First-principles data

rhombohedral NaLi₂CrF₆ [R3̄, No. 148] by MS1 (remark: doubtful) → mean electron mass 7.76 electron masses
3R-Lu₂CCl₂ by r2SCAN+D3(BJ) → mean electron mass 0.49 electron masses
tetragonal K₂HgSiTe₄ [I4̄2m, No. 121], uniaxially strained by +0.75% along [001] by DFT (PBEsol) → mean electron mass 0.29 electron masses
tetragonal Li₂MgSiS₄ [I4̄, No. 82], under biaxial strain of -2% in the (001) plane by r2SCAN meta-GGA → mean electron mass 0.49 electron masses
orthorhombic ordered Mg₀.₂Zn₀.₈O [Immm, No. 71], under biaxial strain of -1% in the (001) plane by r2SCAN meta-GGA → mean electron mass 0.25 electron masses
C6H4ClNO [P21], +2% biaxial strain in the (100) plane by r2SCAN+D3(BJ) (remark: doubtful) → mean electron mass 4.32 electron masses
BeMg2Te2Se [Cm] by DFT (PBEsol) → mean electron mass 0.22 electron masses
PbGeBr4 [P2/m] by r2SCAN+rVV10 → mean electron mass 0.39 electron masses
orthorhombic carbon diselenide [Pbcn, No. 60] by rVV10 (remark: doubtful) → mean electron mass 0.96 electron masses
cubic KSbN₂ [Fd3̄m, No. 227] by DFT (PBEsol) → mean electron mass 0.14 electron masses
orthorhombic Ba₃SnTe₄ [Pmm2, No. 25] by DFT (PBEsol) → mean electron mass 0.43 electron masses
LiHfRhSn [F-43m] by HSE06 hybrid DFT (remark: doubtful) → mean electron mass 2.08 electron masses
C6H7NS3 [P21/m] by r2SCAN meta-GGA → mean electron mass 2.00 electron masses
Rb3K2LiP2 [R-3m] by DFT (PBEsol) → mean electron mass 0.17 electron masses
In2GaAlO6 [Cm] by mBJ → mean electron mass 0.35 electron masses
trigonal Ga₅AlP₅As [P3m1, No. 156] by DFT-LDA (remark: doubtful) → mean electron mass 0.16 electron masses
trigonal SrZrTeO₆ [P312, No. 149], at 9 GPa by DFT-LDA → mean electron mass 0.54 electron masses
trigonal SrNiSO₆ [P312, No. 149], under biaxial strain of +1% in the (0001) plane by HSE06 hybrid DFT → mean electron mass 2.67 electron masses
monoclinic CsKNH₅ [Cm, No. 8] by HSE06 hybrid DFT → mean electron mass 0.97 electron masses
rhombohedral Al₃SbO₇ [R3m, No. 160] by DFT (PBEsol) → mean electron mass 0.47 electron masses
monoclinic Cs₂PbZn₂S₄ [C2/m, No. 12], under biaxial strain of +0.8% in the (001) plane by SCAN → mean electron mass 0.50 electron masses
trigonal MgHgCdS₃ [P3m1, No. 156] by WC → mean electron mass 0.10 electron masses
tetragonal Be₈CoIrAl₂ [P4̄m2, No. 115], under uniaxial strain of +1% in the [100] direction, other dimensions fixed by DFT (PBEsol) (remark: doubtful) → mean electron mass 0.38 electron masses
monoclinic C₅FeS₅ [C2/c, No. 15] by EV93 → mean electron mass 3.62 electron masses